Simulation summary

Q: What does r2SCAN give for Ba5CaSr2Ta4O18 (P-6) (remark: doubtful: the cell and its end members may not have kept one structure)?
A: The formation energy referenced to the P63/m phases of Ba3SrTa2O9 and Ca3SrTa2O9 is 33.17 meV atom⁻¹.